## Zn₃Mg₃Se₄Te₂ (space group P3m1), constrained to the Mg₃Cd₃Se₄Te₂ lattice
HSE06 results
calculated band gap: 1.45 eV

## Sn₂PbCaO₆ (space group Fm3̄m)
r²SCAN results
calculated band gap: 2.40 eV